Calculated properties

With r2SCAN, we obtain for the strontium magnesium zinc germanide SrMgZnGe2 (I-4m2, No. 119) a formation energy of -0.5 eV/atom.
With r2SCAN, we obtain for the (001) facet of iridium silicide Ir2Si (Pnma, No. 62) (d_slab = 3.8 Å) a mean distance to the nearest neighbour of 2.384 Å, a distance between the film's outermost nuclei of 2.485 Å and a shortest distance between two atoms of 2.366 Å.
Calculations on the Ni-Al compound NiAl6 (R-3, No. 148) with PET-OMat-S (machine-learned potential) yield a volume of 15 Å³/atom.
Calculations on a neutral Pd-on-Sb antisite defect in palladium copper antimonide PdCu4Sb (F-43m, No. 216) (24-atom supercell, elemental reference states) with r2SCAN+SOC yield a formation energy of -0.1 eV.
With r2SCAN, we obtain for a neutral Y vacancy in Ca5Mg4Y (P4/mmm) (40-atom cell) a density of states within about 0.4 eV of the Fermi level of 0.952 states/eV per atom.
Calculations on a Sb substitutional on Bi (site 2 of 2) in magnesium iron bismuth oxide MgFeBi2O6 (R3, No. 146) (1 out of 8) with PBEsol (remark: doubtful: the cells may differ in a second way, such as a distortion that only some of them made, so their differences needn't come from the stated change) yield a substitution energy of 1.4 eV.
Calculations on the (100) facet of zirconium antimonide Zr2Sb (I4/mmm, No. 139) (d_slab = 4.1 Å) with r2SCAN+SOC yield a density of states within about 0.2 eV of the Fermi level of 1.275 states/eV per atom.
Calculations on a neutral La vacancy in double perovskite La2NiPtO6 (40-site supercell) with r2SCAN yield a mean outward shift of the defect site's first shell of neighbours of 0.225 Å and a largest shift of a host atom of 0.321 Å.
With HSE06, we obtain for the (100) facet of magnesium zinc telluride MgZn2Te3 (I-4m2, No. 119) (d_slab = 10.9 Å) an ionization energy of 5.9 eV.
With SCAN, we obtain for the yttrium scandium nitride YScN2 (Pmmm, No. 47) a calculated band gap of 0.4 eV.
With HSE06, we obtain for the (11-20) facet of V-Ni-Ga compound VNiGa (P63/mmc, No. 194) (d_slab = 4.1 Å) a work function of 4.9 eV.
Calculations on a neutral Rh-on-Pt antisite in Sr2Rh3Pt (R-3m) (24-atom cell, from the pure elements) with r2SCAN yield a formation energy of 1.2 eV.